Relaxed structures from a DFT study of these cases:
- an N dangling bond (backed by three Ga) with Se in place of the N near the interface of Al2SiO5 on GaN(0001)
- an N dangling bond (backed by three Ga) near the interface of Al2SiO5 on GaN(0001)

They can include metastable forms and reference structures, such as a clean host or a free molecule. Learned potentials proposed many of the starting structures, and made any amorphous part.

A periodic cell (Al30Ga75H3N74O76SeSi15, charge +3, net moment 1 μB), relaxed in r2SCAN:
274
Lattice="11.4785 0 0 -0.4415 11.47 0 0.5053 -0.5656 23.5528" pbc="T T T"
N 7.258 8.666 0.049
N 1.044 10.149 0.032
N 3.599 0.908 0.062
N 0.499 1.664 0.055
N 2.746 3.945 0.088
N 10.353 7.883 0.051
N 9.433 10.857 0.074
N 4.919 6.297 0.401
Ga 8.508 0.692 0.493
Ga 5.39 1.437 0.52
Ga 7.552 3.584 0.547
Ga 10.715 2.993 0.649
Ga 10.028 6.044 0.625
Ga 3.569 7.609 0.604
Ga 5.897 9.89 0.6
Ga 2.831 10.58 0.638
Ga 2.265 2.184 0.703
Ga 4.515 4.435 0.656
Ga 1.496 5.285 0.654
Ga 6.677 6.967 0.715
Ga 0.626 8.363 0.673
Ga 8.981 9.086 0.728
Ga -0.293 11.384 0.716
N 8.498 0.679 2.484
N 5.42 1.428 2.501
N 7.617 3.727 2.506
N 2.312 2.19 2.63
N 10.712 2.978 2.595
N 4.529 4.479 2.615
N 1.461 5.294 2.602
N 9.859 6.044 2.566
N 6.751 6.828 2.639
N 3.627 7.58 2.586
N 0.584 8.336 2.607
N 8.973 9.097 2.649
N 5.875 9.881 2.561
N 2.778 10.617 2.587
N -0.32 11.375 2.64
Ga 6.745 0.189 3.191
Ga 3.664 0.927 3.217
Ga 8.938 2.46 3.173
Ga 5.858 3.209 3.187
Ga 2.763 3.985 3.23
Ga 11.171 4.759 3.218
Ga 8.076 5.513 3.164
Ga 4.957 6.283 3.198
Ga 10.297 7.822 3.248
Ga 7.192 8.614 3.25
Ga 4.106 9.355 3.214
Ga 9.379 10.897 3.233
Ga 0.549 1.698 3.253
Ga 1.893 7.061 3.263
Ga 1.024 10.116 3.256
N 8.941 2.462 5.133
N 5.854 3.224 5.143
N 8.069 5.519 5.134
N 6.738 0.18 5.153
N 3.647 0.93 5.175
N 0.554 1.695 5.202
N 2.755 3.986 5.18
N 11.159 4.76 5.166
N 4.961 6.289 5.152
N 1.882 7.062 5.205
N 10.283 7.829 5.205
N 7.18 8.598 5.203
N 4.09 9.353 5.172
N 1.005 10.117 5.205
N 9.382 10.886 5.195
Ga 11.598 -0.086 5.825
Ga 8.495 0.696 5.79
Ga 5.406 1.452 5.791
Ga 2.326 2.206 5.819
Ga 10.703 2.976 5.783
Ga 7.616 3.734 5.765
Ga 4.526 4.504 5.776
Ga 1.445 5.269 5.806
Ga 9.831 6.029 5.776
Ga 6.726 6.787 5.761
Ga 3.659 7.566 5.808
Ga 0.575 8.342 5.841
Ga 8.948 9.099 5.816
Ga 5.841 9.873 5.804
Ga 2.771 10.621 5.831
N 5.391 1.454 7.743
N 10.705 2.975 7.74
N 7.609 3.735 7.725
N 4.512 4.507 7.73
N 9.838 6.034 7.736
N 6.711 6.785 7.724
N 11.589 -0.091 7.801
N 8.494 0.698 7.752
N 2.317 2.2 7.79
N 1.442 5.273 7.753
N 3.655 7.561 7.755
N 0.578 8.356 7.81
N 8.942 9.093 7.825
N 5.825 9.87 7.77
N 2.752 10.613 7.799
Ga 8.056 5.527 8.312
Ga 10.309 7.794 8.348
Ga 7.122 8.562 8.32
Ga 6.718 0.198 8.357
Ga 3.646 0.92 8.414
Ga 0.539 1.707 8.39
Ga 8.945 2.486 8.367
Ga 5.827 3.245 8.355
Ga 2.761 4.001 8.386
Ga 11.165 4.75 8.358
Ga 4.946 6.271 8.398
Ga 1.906 7.047 8.395
Ga 4.059 9.323 8.432
Ga 9.372 10.92 8.366
Ga 1.004 10.14 8.481
N 8.071 5.544 10.244
N 6.709 0.213 10.299
N 8.953 2.493 10.336
N 5.813 3.258 10.304
N 11.165 4.757 10.312
N 1.897 7.049 10.328
N 7.132 8.557 10.331
N 3.637 0.909 10.388
N 0.507 1.695 10.358
N 2.741 4.004 10.354
N 4.941 6.255 10.361
N 10.302 7.814 10.39
N 4.057 9.291 10.393
N 9.323 10.893 10.413
Ga 8.919 9.062 10.547
N 0.984 10.169 10.51
Ga 7.589 3.782 10.841
Ga 5.392 1.474 10.932
Ga 2.293 2.21 10.877
Ga 9.821 6.004 10.873
Ga 6.706 6.744 10.904
Ga 5.806 9.887 10.879
Ga 11.52 -0.05 11.05
Ga 8.43 0.743 10.953
Ga 10.705 3.005 10.974
Ga 4.496 4.499 11.032
Ga 1.437 5.292 10.955
Ga 0.622 8.325 10.968
Ga 3.642 7.508 11.123
Ga 2.821 10.599 11.137
O 6.09 10.15 12.632
O 2.235 2.086 12.741
O 7.551 3.809 12.69
O 9.78 5.668 12.718
O 6.855 6.429 12.698
O 8.327 1.045 12.839
O 5.452 1.768 12.803
O 1.177 5.45 12.846
O 1.015 8.158 12.768
O 11.082 0.384 12.893
O 11.091 3.147 12.883
O 4.17 4.133 12.887
O 3.586 7.061 12.898
H 8.022 9.778 12.937
O 3.351 10.466 12.909
Al 7.091 2.25 13.414
Al 0.632 1.786 13.505
Al 11.146 4.822 13.48
Al 8.172 5.392 13.489
Al 3.864 2.228 13.591
Al 2.141 6.661 13.769
Al 9.552 0.285 13.89
O 8.156 9.98 13.88
Si 0.546 8.803 14.178
Si 6.27 9.983 14.18
Al 6.341 6.992 14.328
O 10.453 8.876 14.329
Si 4.256 4.744 14.415
O 1.305 10.206 14.408
Si 2.839 10.809 14.388
O 8.124 7.033 14.632
O 3.411 0.911 14.666
O 5.848 8.568 14.743
O 5.549 5.549 14.842
O 8.673 4.462 14.878
O 2.915 5.487 15.039
Al 8.899 8.54 14.963
O 7.109 2.318 15.087
O 4.079 3.239 15.111
O 1.105 7.519 15.084
O 6.472 -0.335 15.213
O 0.681 1.639 15.175
O 11.163 5.193 15.254
O 9.622 0.661 15.515
O 3.522 10.276 15.835
Si 9.721 4.696 16.002
O 8.469 9.396 16.337
Al 11.555 6.688 16.445
Al 0.989 0.748 16.562
Si 6.634 2.405 16.571
Al 5.552 -0.339 16.702
Al 3.518 2.359 16.683
O 5.25 1.502 16.827
O 10.052 3.279 16.766
O 1.743 3.455 16.81
O 0.701 10.504 16.843
Al 2.727 5.001 16.879
O 9.675 6.056 16.932
Al 9.435 1.354 17.052
O 6.531 3.874 17.17
O 2.618 0.925 17.276
O 11.063 8.121 17.33
O 1.452 6.147 17.41
Al 2.58 10.594 17.376
O 3.879 6.556 17.466
O 6.759 6.789 17.504
O 7.715 1.622 17.576
Al 11.69 3.191 17.575
O 3.902 3.834 17.722
Si 8.107 9.743 17.837
O 11.284 1.359 17.864
O 6.495 10.203 17.863
Si 0.331 9.361 17.955
O 9.353 -0.282 18.233
Al 8.437 6.705 18.181
Si 5.328 6.874 18.202
O 1.97 8.988 18.153
O 4.126 10.765 18.219
Al 2.465 7.283 18.393
Al 5.454 4.004 18.508
O 8.43 8.425 18.726
O 11.311 4.198 18.923
O 4.913 8.183 19.056
Al 5.296 9.882 19.15
O 11.202 10.146 19.192
Al 10.735 0.127 19.269
O 8.812 5.316 19.293
O 5.407 5.605 19.298
O 9.213 2.581 19.379
Al 7.549 1.903 19.451
Si 9.838 4.118 19.588
O 6.106 2.887 19.671
O 2.234 6.917 20.016
O 7.37 0.324 20.213
O 10.697 0.913 20.896
O 5.481 9.974 20.948
Al 5.584 5.994 21.015
O 10.332 3.778 21.172
O 1.757 -0.361 21.273
O 7.706 2.456 21.346
O 1.471 2.568 21.312
O 2.455 4.7 21.332
O 9.508 7.354 21.251
O 6.417 7.484 21.289
O 3.024 9.129 21.337
O 8.124 9.803 21.339
O 4.567 2.226 21.45
O 0.367 8.625 21.412
Al 9.47 2.196 21.517
O 0.446 6.04 21.489
Si 2.44 6.334 21.501
Si 6.865 10.779 21.461
Si 6.086 2.898 21.572
Al 0.581 4.211 21.622
O 4.102 6.734 21.591
Al 0.85 0.999 21.745
O 5.861 4.496 21.723
Al 8.007 8.101 21.694
Al 4.641 8.501 21.666
Al 3.133 3.132 21.79
Si 10.977 7.332 21.845
Si 1.593 9.625 21.805
H 4.071 0.386 22.593
H 9.933 10.214 22.607
Se 8.549 5.035 22.985
N 7.216 -0.357 23.241
N 9.504 1.888 23.412
N 2.341 6.531 23.393
N 6.28 2.623 23.458
N 11.776 4.157 23.535
N 4.671 8.773 23.55

A periodic cell (Al30Ga75H3N74O76SeSi15, charge +4), relaxed in r2SCAN:
274
Lattice="11.4785 0 0 -0.4415 11.47 0 0.5053 -0.5656 23.5528" pbc="T T T"
N 0.466 1.679 0.046
N 2.74 3.944 0.037
N 7.253 8.635 0.036
N 1.033 10.143 0.004
N 3.566 0.895 0.07
N 10.345 7.882 0.055
N 9.412 10.855 0.062
Ga 8.483 0.677 0.515
Ga 5.343 1.424 0.535
Ga 7.489 3.566 0.513
Ga 3.603 7.592 0.491
Ga 10.645 2.982 0.6
Ga 4.486 4.541 0.588
Ga 1.47 5.269 0.603
Ga 10.038 6.047 0.604
Ga 5.85 9.879 0.56
Ga 2.822 10.56 0.585
Ga 2.244 2.199 0.66
Ga 6.556 7.002 0.706
Ga 0.627 8.367 0.656
Ga 8.972 9.082 0.707
Ga -0.303 11.386 0.678
N 8.481 0.67 2.488
N 5.402 1.427 2.505
N 7.588 3.723 2.477
N 9.839 6.033 2.538
N 3.628 7.562 2.501
N 5.858 9.867 2.525
N 2.294 2.19 2.602
N 10.675 2.969 2.56
N 4.514 4.502 2.554
N 1.442 5.281 2.562
N 6.725 6.816 2.596
N 0.576 8.33 2.587
N 8.96 9.092 2.627
N 2.769 10.6 2.552
N -0.33 11.369 2.609
Ga 8.059 5.502 3.144
Ga 6.727 0.176 3.179
Ga 3.637 0.914 3.192
Ga 0.528 1.695 3.222
Ga 8.913 2.455 3.164
Ga 5.829 3.215 3.164
Ga 2.752 3.978 3.195
Ga 11.155 4.742 3.192
Ga 4.935 6.279 3.187
Ga 1.893 7.047 3.216
Ga 10.288 7.813 3.224
Ga 7.182 8.609 3.222
Ga 4.091 9.332 3.179
Ga 1.014 10.112 3.233
Ga 9.374 10.891 3.217
N 6.722 0.173 5.132
N 8.921 2.462 5.119
N 5.832 3.227 5.119
N 11.144 4.753 5.141
N 8.049 5.518 5.109
N 4.949 6.285 5.134
N 4.078 9.34 5.139
N 3.628 0.924 5.152
N 0.534 1.694 5.174
N 2.744 3.983 5.151
N 1.873 7.053 5.164
N 10.269 7.819 5.167
N 7.163 8.588 5.16
N 0.989 10.114 5.179
N 9.368 10.885 5.162
Ga 11.574 -0.087 5.818
Ga 8.482 0.689 5.786
Ga 5.389 1.448 5.774
Ga 2.303 2.204 5.804
Ga 10.684 2.973 5.78
Ga 7.596 3.736 5.761
Ga 4.505 4.503 5.778
Ga 1.429 5.266 5.793
Ga 9.814 6.03 5.767
Ga 6.712 6.795 5.768
Ga 3.638 7.562 5.798
Ga 0.555 8.334 5.818
Ga 8.931 9.098 5.795
Ga 5.83 9.863 5.791
Ga 2.754 10.613 5.813
N 8.492 0.687 7.731
N 5.384 1.454 7.72
N 10.695 2.971 7.731
N 7.598 3.731 7.712
N 4.496 4.504 7.728
N 1.432 5.265 7.739
N 9.825 6.028 7.711
N 6.701 6.792 7.721
N 3.64 7.548 7.738
N 8.928 9.088 7.746
N 5.831 9.859 7.738
N 11.565 -0.096 7.778
N 2.302 2.197 7.77
N 0.56 8.342 7.771
N 2.747 10.603 7.774
Ga 6.72 0.186 8.349
Ga 8.051 5.525 8.319
Ga 3.641 0.915 8.396
Ga 0.525 1.69 8.398
Ga 8.937 2.468 8.376
Ga 5.824 3.239 8.362
Ga 2.746 3.99 8.405
Ga 11.15 4.75 8.366
Ga 4.943 6.269 8.414
Ga 1.884 7.044 8.398
Ga 10.264 7.812 8.366
Ga 7.155 8.575 8.375
Ga 4.076 9.312 8.414
Ga 9.349 10.87 8.409
Ga 0.98 10.124 8.452
N 8.063 5.547 10.24
N 6.71 0.213 10.274
N 8.943 2.49 10.334
N 5.808 3.262 10.302
N 11.158 4.751 10.312
N 1.879 7.049 10.326
N 10.285 7.799 10.306
N 7.146 8.564 10.324
N 3.639 0.904 10.358
N 0.504 1.686 10.359
N 2.726 3.988 10.373
N 4.929 6.252 10.371
N 4.074 9.284 10.353
N 0.953 10.156 10.446
N 9.303 10.865 10.371
Ga 5.397 1.461 10.93
Ga 2.287 2.183 10.909
Ga 7.588 3.795 10.861
Ga 9.817 6.03 10.882
Ga 6.706 6.775 10.923
Ga 5.825 9.883 10.926
Ga 11.472 -0.071 11.041
Ga 8.437 0.716 10.966
Ga 10.695 3 10.987
Ga 1.421 5.297 10.985
Ga 0.556 8.321 10.95
Ga 8.905 9.047 11
Ga 2.781 10.578 11.031
Ga 4.483 4.497 11.06
Ga 3.618 7.53 11.126
H 9.115 8.837 12.506
O 7.574 3.828 12.702
O 9.785 5.673 12.72
O 6.843 6.41 12.705
O 5.943 10.313 12.651
O 8.332 1.049 12.841
O 5.467 1.813 12.779
O 2.269 1.942 12.773
O 0.81 8.167 12.762
O 3.164 10.308 12.789
O 11.049 0.353 12.881
O 11.128 3.143 12.878
O 4.128 4.131 12.906
O 1.175 5.453 12.873
O 3.519 7.098 12.894
Al 7.119 2.259 13.403
Al 0.6 1.736 13.505
Al 11.134 4.818 13.507
Al 8.188 5.422 13.54
Al 3.886 2.177 13.616
Al 2.116 6.673 13.815
Al 9.485 0.131 13.887
O 8.069 10.053 14.087
Si 0.419 8.821 14.188
Si 6.375 10.037 14.152
Al 6.303 6.997 14.324
O 1.129 10.284 14.324
Si 2.719 10.683 14.259
Si 4.217 4.728 14.439
O 3.762 0.701 14.629
O 10.382 8.843 14.592
O 8.073 6.997 14.692
O 5.876 8.602 14.656
O 5.524 5.525 14.848
O 8.787 4.434 14.872
Al 8.727 8.606 15.007
O 7.057 2.416 15.074
O 3.955 3.217 15.123
O 2.924 5.529 15.102
O 1.119 7.583 15.085
O 6.399 -0.311 15.206
O 0.897 1.705 15.16
O 11.213 5.224 15.283
O 9.807 0.716 15.45
O 3.305 10.083 15.694
Si 9.781 4.709 16.041
Al 5.011 0 16.14
Al 0.086 6.744 16.438
Al 1.032 0.767 16.541
O 8.388 9.252 16.546
Si 6.659 2.468 16.577
O 5.209 1.686 16.81
Al 3.481 2.511 16.819
O 10.13 3.319 16.854
O 0.693 10.521 16.868
Al 9.513 1.28 17.011
O 1.819 3.507 17
Al 2.799 5.106 16.964
O 9.7 6.059 16.975
O 2.714 0.905 17.164
O 6.676 3.882 17.32
Al 2.558 10.504 17.306
O 1.471 6.199 17.417
O 11.1 8.122 17.406
O 7.765 1.568 17.482
Al 0.257 3.226 17.708
O 3.919 6.612 17.683
O 6.759 6.905 17.747
O 4.012 3.959 17.78
O 11.39 1.397 17.888
O 4.224 10.747 17.878
Si 0.335 9.381 18
Si 8.237 9.71 18.056
O 9.515 -0.244 18.217
Al 8.489 6.724 18.247
O 1.985 9.025 18.194
Si 5.352 6.911 18.499
Al 2.43 7.324 18.45
O 6.802 10.275 18.464
Al 5.552 4.069 18.631
O 8.685 8.382 18.892
O 11.325 4.127 19.14
Al 5.254 9.974 19.05
Al 10.856 0.182 19.287
Al 7.555 1.787 19.263
O 8.819 5.323 19.342
O 4.857 8.269 19.303
O 11.255 10.164 19.252
O 9.122 2.591 19.455
O 5.501 5.618 19.537
O 6.074 2.669 19.635
Si 9.785 4.112 19.688
O 2.048 6.998 20.045
O 7.836 0.685 20.677
O 10.717 0.968 20.885
O 5.49 10.227 20.882
O 1.694 -0.34 21.28
O 1.534 2.581 21.273
O 10.203 3.749 21.279
O 2.382 4.721 21.293
O 9.465 7.324 21.3
O 6.342 7.456 21.337
O 3.018 9.248 21.263
O 4.502 1.87 21.443
Al 9.252 2.078 21.422
Al 4.637 8.543 21.439
O 0.34 8.624 21.425
O 8.085 9.777 21.352
Si 5.909 2.76 21.487
O 7.575 2.954 21.471
Al 0.558 4.168 21.533
O 5.054 4.173 21.492
Al 5.461 5.893 21.469
O 0.371 6.013 21.51
Si 2.351 6.344 21.477
O 3.971 6.813 21.515
Si 6.904 10.827 21.514
Al 7.949 8.076 21.648
Al 0.852 1.058 21.73
Al 3.28 3.203 21.689
Si 10.95 7.332 21.841
Si 1.572 9.647 21.764
H 4.079 0.433 22.597
H 9.905 10.224 22.594
Se 8.533 5.029 22.952
N 7.2 -0.374 23.292
N 9.412 1.858 23.373
N 6.199 2.618 23.445
N 2.317 6.51 23.386
N 4.66 8.773 23.439
N 11.745 4.134 23.501
N 5.481 5.745 23.538

A periodic cell (Al30Ga75H3N74O76SeSi15), relaxed in r2SCAN:
274
Lattice="11.4785 0 0 -0.4415 11.47 0 0.5053 -0.5656 23.5528" pbc="T T T"
N 4.916 6.319 0.005
N 1.013 10.152 0.037
N 3.575 0.912 0.051
N 0.48 1.667 0.058
N 2.736 3.958 0.074
N 10.329 7.891 0.071
N 7.23 8.684 0.056
N 9.406 10.863 0.075
Ga 8.474 0.693 0.491
Ga 5.359 1.465 0.524
Ga 7.537 3.59 0.535
Ga 4.532 4.527 0.58
Ga 1.48 5.291 0.642
Ga 10.023 6.047 0.641
Ga 3.605 7.562 0.562
Ga 5.839 9.885 0.574
Ga 2.817 10.563 0.61
Ga 2.254 2.199 0.693
Ga 10.694 2.995 0.65
Ga 6.584 6.959 0.655
Ga 0.614 8.362 0.668
Ga 8.948 9.086 0.729
Ga -0.316 11.386 0.718
N 8.476 0.685 2.48
N 5.398 1.443 2.5
N 7.601 3.731 2.496
N 5.846 9.891 2.543
N 2.298 2.2 2.621
N 10.695 2.981 2.596
N 4.521 4.504 2.557
N 1.446 5.298 2.593
N 9.85 6.047 2.576
N 6.72 6.83 2.59
N 3.615 7.575 2.556
N 0.572 8.341 2.602
N 8.954 9.103 2.646
N 2.759 10.623 2.571
N -0.338 11.382 2.638
Ga 8.051 5.529 3.143
Ga 6.722 0.192 3.185
Ga 3.644 0.929 3.211
Ga 8.918 2.465 3.174
Ga 5.835 3.231 3.168
Ga 2.765 3.999 3.206
Ga 11.161 4.763 3.222
Ga 4.942 6.294 3.182
Ga 10.284 7.829 3.244
Ga 7.163 8.611 3.219
Ga 4.082 9.35 3.196
Ga 9.359 10.902 3.229
Ga 0.535 1.703 3.255
Ga 1.888 7.068 3.25
Ga 1.009 10.122 3.252
N 6.726 0.187 5.143
N 8.928 2.466 5.13
N 5.839 3.234 5.125
N 8.053 5.527 5.115
N 4.95 6.295 5.138
N 3.634 0.935 5.167
N 0.543 1.698 5.201
N 2.749 3.992 5.163
N 11.151 4.761 5.164
N 1.872 7.066 5.193
N 10.274 7.834 5.187
N 7.162 8.601 5.166
N 4.076 9.357 5.157
N 0.992 10.125 5.197
N 9.37 10.895 5.175
Ga 11.577 -0.086 5.839
Ga 8.488 0.694 5.8
Ga 5.396 1.46 5.784
Ga 2.315 2.213 5.821
Ga 10.691 2.979 5.791
Ga 7.604 3.744 5.761
Ga 4.516 4.513 5.777
Ga 1.438 5.274 5.804
Ga 9.819 6.038 5.772
Ga 6.716 6.801 5.763
Ga 3.648 7.572 5.805
Ga 0.561 8.346 5.839
Ga 8.93 9.105 5.803
Ga 5.834 9.871 5.799
Ga 2.759 10.623 5.832
N 8.5 0.69 7.748
N 5.383 1.465 7.731
N 10.698 2.979 7.74
N 7.603 3.737 7.716
N 4.505 4.514 7.728
N 1.438 5.277 7.749
N 9.832 6.04 7.717
N 6.708 6.799 7.715
N 3.647 7.566 7.749
N 11.568 -0.094 7.803
N 2.306 2.206 7.788
N 0.57 8.36 7.79
N 8.933 9.097 7.755
N 5.828 9.872 7.75
N 2.749 10.618 7.795
Ga 6.718 0.2 8.349
Ga 8.053 5.537 8.309
Ga 3.642 0.925 8.419
Ga 0.524 1.7 8.401
Ga 8.937 2.478 8.376
Ga 5.824 3.251 8.363
Ga 2.755 4.007 8.398
Ga 11.153 4.762 8.361
Ga 4.947 6.283 8.401
Ga 1.892 7.06 8.398
Ga 10.276 7.825 8.368
Ga 7.156 8.582 8.364
Ga 4.072 9.33 8.433
Ga 9.35 10.87 8.433
Ga 0.991 10.14 8.482
N 8.072 5.551 10.235
N 6.71 0.229 10.27
N 8.947 2.492 10.335
N 5.812 3.266 10.308
N 11.166 4.756 10.312
N 1.896 7.055 10.33
N 10.307 7.814 10.304
N 7.143 8.571 10.303
N 3.636 0.916 10.389
N 0.501 1.694 10.364
N 2.741 4.007 10.366
N 4.937 6.262 10.358
N 4.07 9.3 10.383
N 9.307 10.857 10.412
N 0.978 10.17 10.497
Ga 5.403 1.468 10.941
Ga 2.285 2.208 10.892
Ga 7.595 3.795 10.85
Ga 9.83 6.041 10.856
Ga 6.715 6.781 10.889
Ga 5.844 9.885 10.899
Ga 8.437 0.716 10.966
Ga 10.696 3.007 10.98
Ga 4.501 4.51 11.046
Ga 1.432 5.301 10.965
Ga 0.581 8.321 10.953
Ga 8.909 9.017 11.011
Ga 11.485 -0.064 11.054
Ga 3.64 7.525 11.118
Ga 2.816 10.591 11.122
H 9.019 8.644 12.488
O 6 10.357 12.607
O 7.563 3.835 12.696
O 9.787 5.679 12.702
O 6.826 6.412 12.675
O 8.343 1.089 12.835
O 5.45 1.819 12.8
O 2.225 2.1 12.755
O 0.956 8.175 12.765
O 11.083 0.373 12.904
O 11.092 3.159 12.888
O 4.161 4.166 12.91
O 1.181 5.454 12.866
O 3.565 7.08 12.895
O 3.305 10.427 12.887
Al 7.106 2.268 13.414
Al 0.607 1.78 13.518
Al 11.133 4.835 13.489
Al 8.178 5.44 13.496
Al 3.862 2.242 13.607
Al 2.145 6.665 13.792
Al 9.497 0.173 13.879
O 8.124 10.088 14.008
Si 6.437 10.083 14.096
Si 0.542 8.824 14.191
Al 6.344 7.05 14.285
Si 4.278 4.768 14.442
O 1.325 10.212 14.435
Si 2.868 10.794 14.379
O 10.483 8.907 14.472
O 3.447 0.894 14.64
O 8.121 7.045 14.609
O 5.922 8.655 14.624
O 5.562 5.599 14.847
O 8.724 4.488 14.868
Al 8.827 8.639 14.851
O 7.094 2.417 15.084
O 4.085 3.257 15.133
O 2.952 5.523 15.091
O 1.135 7.538 15.09
O 6.463 -0.272 15.156
O 0.761 1.723 15.196
O 11.181 5.229 15.27
O 9.719 0.721 15.464
O 3.545 10.275 15.841
Si 9.737 4.739 16.02
Al 0.091 6.732 16.448
O 8.623 9.227 16.426
Al 5.602 -0.358 16.649
Al 1.04 0.774 16.551
Si 6.649 2.445 16.578
O 5.278 1.531 16.831
Al 3.581 2.413 16.751
O 10.079 3.319 16.788
O 1.806 3.499 16.905
O 0.745 10.537 16.863
Al 9.473 1.364 16.996
Al 2.795 5.055 16.951
O 9.682 6.084 16.965
O 6.606 3.892 17.243
O 2.661 0.961 17.288
O 1.474 6.174 17.412
O 11.147 8.118 17.428
Al 2.649 10.628 17.393
O 7.753 1.596 17.513
Al 0.242 3.214 17.588
O 3.899 6.631 17.661
O 6.726 6.787 17.706
O 3.999 3.896 17.758
Si 8.137 9.701 17.836
O 6.528 10.143 17.754
O 11.303 1.374 17.853
Si 0.383 9.4 17.98
O 9.357 -0.282 18.232
Al 8.436 6.727 18.241
O 2.022 9.048 18.198
O 4.203 10.813 18.213
Al 2.42 7.32 18.441
Si 5.332 6.916 18.489
Al 5.548 4.085 18.611
O 8.429 8.444 18.832
O 11.311 4.136 18.99
Al 10.749 0.144 19.238
Al 5.439 10.071 19.212
O 11.24 10.187 19.209
O 8.841 5.306 19.311
O 4.985 8.314 19.255
Al 7.527 1.734 19.366
O 9.153 2.545 19.419
O 5.38 5.617 19.524
O 6.134 2.76 19.622
Si 9.812 4.076 19.606
O 7.093 0.09 19.965
O 2.064 6.944 20.041
O 10.687 0.884 20.888
O 5.362 10.026 21.08
O 10.28 3.722 21.195
O 1.753 -0.361 21.293
O 7.658 2.002 21.331
O 1.435 2.561 21.308
O 2.376 4.711 21.324
O 9.438 7.402 21.285
O 2.952 9.076 21.343
O 8.05 9.878 21.344
O 4.547 2.334 21.416
O 6.361 7.497 21.365
O 0.29 8.643 21.439
Al 9.446 2.131 21.509
Si 6.138 2.813 21.497
O 6.358 4.384 21.491
Al 5.609 5.904 21.502
O 0.313 6.017 21.499
Si 2.406 6.349 21.493
O 4.03 6.72 21.5
Al 4.61 8.459 21.547
Si 6.759 10.813 21.475
Al 0.521 4.213 21.619
Al 7.94 8.16 21.697
Al 0.83 0.991 21.75
Al 3.078 3.152 21.782
Si 1.548 9.611 21.812
Si 10.911 7.336 21.862
H 4.048 0.375 22.583
H 9.914 10.219 22.609
Se 8.576 5.037 23.009
N 7.176 -0.329 23.255
N 9.491 1.882 23.413
N 6.27 2.632 23.421
N 2.312 6.528 23.38
N 11.762 4.152 23.54
N 4.628 8.754 23.51
